First-principles data

| crystal | symmetry | case | theory | machine-learning force field (MLFF) adsorption energy ΔE_ads of C at a geometry relaxed only with the MLFF [eV] | CH3 adsorption energy from a machine learning potential (structure relaxed with that potential, not DFT) [eV] | machine-learning force field (MLFF) ΔE_ads(C) − ΔE_ads(CH3) after MLFF relaxation with no DFT refinement [eV] |
|---|---|---|---|---|---|---|
| LaNi2P2 | I4/mmm, No. 139 | (0 0 1) face | learned potential, on a structure that it relaxed and DFT didn't | 3.10 | 0.15 | 2.95 |